Calculated properties

rev-vdW-DF2 run on adsorbed SiCl2SiCl3 on Si-terminated TaSi2(10-12) finished: net Bader charge on the adsorbate = -0.49 e, work function change on adsorption (one adsorbate per 1.53 nm²) = 0.39 eV, highest harmonic wavenumber of the adsorbate = 566 cm-1
r²SCAN+rVV10 run on InMe3 adsorbed on bare rutile TiO2(110), coverage 0.87 per nm², intact (remark: at best metastable, as a reacted form is lower in r2SCAN+rVV10) finished: net Bader charge on the adsorbate = 0.04 e, vacuum level shift on adsorption = -0.01 eV
rev-vdW-DF2 run on Al(CH3)3 on Al/Ni-terminated NiAl(110) in the presence of preadsorbed CH3 (7.5 × 10¹⁴ cm⁻²), 0.94 nm² cell finished: net Bader charge on the adsorbate = -0.02 e, work function change on adsorption = 0.37 eV, highest harmonic wavenumber of the adsorbate = 2991 cm-1
r²SCAN+rVV10 run on MoF6/β-Mo2N(001) adsorption system, bare surface, coverage 0.69 per nm², intact (remark: partly dissociated, with a bond stretched by over 18%; the surface is metastable, as it has a lower form) finished: net Bader charge on the adsorbate = -1.60 e, work function change on adsorption = 1.25 eV
r²SCAN+rVV10 run on SiH3(NMe2) adsorbed on α-cristobalite SiO2(101) with 4.9 single silanols per nm², coverage 0.61 per nm², intact finished: net Bader charge on the adsorbate = 0.09 e, vacuum level shift on adsorption = -0.40 eV
rev-vdW-DF2 run on surface-bound SiCl3 on PtSi (011) in the b < a < c axis setting, Si-terminated finished: net Bader charge on the adsorbate = -0.19 e, work function change on adsorption (one adsorbate per 1.58 nm²) = 0.16 eV, highest harmonic wavenumber of the adsorbate = 544 cm-1
rev-vdW-DF2 run on SiFI adsorbed on Si-terminated tetragonal MoSi2(112) (remark: some starts fell apart, so it may be short-lived) finished: net Bader charge on the adsorbate = -0.08 e, work function change on adsorption (one adsorbate per 1.24 nm²) = 0.30 eV, highest harmonic wavenumber of the adsorbate = 802 cm-1
r²SCAN+rVV10 run on SiCl4 on a (2×1)-O overlayer at threefold hollows on Mo(110), θ_O = 1/2 ML, coverage 0.89 per nm², intact (remark: at best metastable, as a reacted form is lower in r2SCAN+rVV10) finished: net Bader charge on the adsorbate = 0.00 e, work function change on adsorption = -0.37 eV
rev-vdW-DF2 run on CH3C(O)CHC(CH2)O adsorbed on Rh(111) already carrying 23.5 B adatoms per square nanometre, 1.57 nm² cell (remark: the surface itself rearranges; the layer has a lower arrangement that the search missed; the search may have missed a lower arrangement of the layer) finished: net Bader charge on the adsorbate = -2.59 e, work function change on adsorption = -0.37 eV, highest harmonic wavenumber of the adsorbate = 3061 cm-1
r²SCAN+rVV10 run on SiH2Cl2 on amorphous Si2N2O with 1.7 NH2/nm², 3.4 OH/nm² and 3.4 NH/nm², coverage 0.85 per nm², intact (remark: one small patch, and a learned potential made the glass; the surface is metastable, as it has a lower form) finished: net Bader charge on the adsorbate = -0.01 e, vacuum level shift on adsorption = 0.37 eV
r²SCAN+rVV10 run on atomic O adsorbed on bare TiN(100), coverage 0.86 per nm² (remark: a bond of the surface opens) finished: net Bader charge on the adsorbate = -0.96 e, work function change on adsorption = 0.89 eV, magnitude of the adsorbate's Hirshfeld spin moment = 0.00 μB
r²SCAN+rVV10 run on SiMe3(OMe) adsorbed on bare Ir(111), coverage 0.98 per nm², intact finished: net Bader charge on the adsorbate = 0.05 e, work function change on adsorption = -1.32 eV
rev-vdW-DF2 run on ring-closed CCHCHCHCHCH adsorbed on the aluminum-terminated (100) face of RuAl finished: net Bader charge on the adsorbate = -0.85 e, work function change on adsorption (one adsorbate per 1.07 nm²) = 0.36 eV, highest harmonic wavenumber of the adsorbate = 3091 cm-1
r²SCAN+rVV10 run on Si(nPr)Cl3 adsorbed on bare RuO2(110), coverage 0.85 per nm², intact (remark: the slab's magnetism is unchecked; the slab's magnetism is probably much exaggerated; at best metastable, as a reacted form is lower in r2SCAN+rVV10) finished: net Bader charge on the adsorbate = 0.18 e, work function change on adsorption = -0.66 eV, magnitude of the adsorbate's Hirshfeld spin moment = 0.00 μB
r²SCAN+rVV10 run on HfI4 adsorbate on a bare m-WO3(001) slab, coverage 0.92 per nm², intact finished: net Bader charge on the adsorbate = 0.24 e, vacuum level shift on adsorption = 0.22 eV
rev-vdW-DF2 run on CH3C(C)CHCC/Ru(0001) finished: net Bader charge on the adsorbate = -1.13 e, work function change on adsorption (one adsorbate per 1.02 nm²) = -0.66 eV, highest harmonic wavenumber of the adsorbate = 3026 cm-1